Simulation summary

formula  symmetry  functional  volume [Å³/atom]
YAl3O6  C2/m  PBE  11.7